Calculated properties

Q: What does PBE give for rhombohedral tetraphosphorus nonaoxide (R3)?
A: The formation energy is -1.85 eV/atom.

Task: estimate the r²SCAN result for cubic C2CuMn6Zn (Fm-3m).
Answer: largest atomic moment 3.06 μB, magnetisation 1.88 T, size of the spin polarisation at Fermi level 8 % and lead of parallel spins over the best other order 19.3 meV per magnetic atom

Q: What does r²SCAN give for triclinic Ge3Mn5N8 (P1)?
A: The net magnetic moment is 0.00 μB/atom.

Task: estimate the PBE result for orthorhombic Ge4Pd4Tb3 (Immm).
Answer: volume 19.1 Å³/atom